DFT results

We ran r²SCAN+U on MnGa2O4 (I-4) and found that its mean Bader charge (Mn) is 1.50 e, its mean Bader charge (Ga) is 1.92 e and its mean Bader charge (O) is -1.34 e.